Computed values

ThPt3Mn4O12 [Im-3] | DFT-r2SCAN | net magnetization 0.70 Bohr magnetons per atom
thallium(I) fluoride (TlF) [Pbcm] | r2SCAN+rVV10 | net magnetization 0.00 Bohr magnetons per atom
ZnGdGe [P63/mmc] | DFT-r2SCAN | net magnetization 0.00 Bohr magnetons per atom
KLuS2 [R-3m] | DFT-PBE | net magnetization 0.00 Bohr magnetons per atom